Computed values

Na2CuSbBr6 [R3]
functional: r2SCAN+rVV10
volume: 29 A^3/atom

InTa2S4 [P3m1]
functional: r2SCAN+rVV10
transport spin polarization (negative if minority spins dominate): 0.0 %
Fermi velocity (RMS average): 5.05 10⁵ m/s
lowest Drude plasma frequency in any crystal direction: 1.92 eV
ρ0λ: 17.9 10⁻¹⁶ Ω m²
ρ × λ (best axis): 13.4 10⁻¹⁶ Ω m²
resistivity scaling figure of merit ρ0 × λ (worst axis): 55.0 10⁻¹⁶ Ω m²

hexagonal MoPo2Se2 [P-6m2]
functional: r2SCAN+rVV10
maximum plasma frequency over all directions: 7.86 eV
average in-plane plasma frequency: 7.86 eV

orthorhombic BiK2H [Cmcm]
functional: DFT-r2SCAN
volume: 39 A^3/atom